Simulation summary

HISS gives the (010) surface of MgPtPd4 (Cmmm) (17.4 Å film) a theoretical VBM–CBM gap of 0.00 eV. DFT-HSE06 predicts that a (10-10) slab of Ca3ZnAl3Ge2 (calcium zinc aluminum germanide) (P-62m, hexagonal) (thickness t = 18.1 Å) has a theoretical VBM–CBM gap of 0.00 eV. DFT-r2SCAN predicts that the (10-10) surface of BaCu2In (P63/mmc) (3.9 Å film) has a theoretical VBM–CBM gap of 0.00 eV. HSE12 predicts that intermetallic Nb2W8Mo (C2/m, monoclinic) has a theoretical VBM–CBM gap of 0.00 eV. DFT-PBEsol gives AuPO4 (I-4) a theoretical VBM–CBM gap of 1.66 eV. HISS predicts that a (110) slab of Rh2NiGe (rhodium nickel germanide) (Fm-3m, cubic) (thickness t = 8.3 Å) has a theoretical VBM–CBM gap of 0.00 eV. DFT-HSE06 gives the (110) surface of Ti2TaMn (P4/mmm) (4.2 Å film) a theoretical VBM–CBM gap of 0.00 eV. DFT-PBEsol predicts that intermetallic Ru2Cu3Pt5Al4 (Amm2, orthorhombic) has a theoretical VBM–CBM gap of 0.00 eV.